r²SCAN+rVV10 run on hydroxylated (101) surface of α-cristobalite SiO2, 4.9 OH nm⁻², all single silanols, reaction O-H* + Mo(NMe2)4 → O-Mo(NMe2)3* + HNMe2 (first ligand exchange), 1.63 nm² slab cell (remark: a structure isn't fully relaxed) finished: interatomic distance of the newly created Mo-O bond in the reaction product = 2.03 Å